Simulation summary

monoclinic ordered Zr₀.₂₅Hf₀.₇₅Si₂ in Cm was studied in DFT-PBEsol, where its ⟨dNN⟩ (Hf site, 10-fold coordination) equals 2.767 Å.
monoclinic HfW₂Si₆ in C2/m was studied in DFT-r2SCAN, where its ⟨dNN⟩ (Hf site, 10-fold coordination) equals 2.748 Å.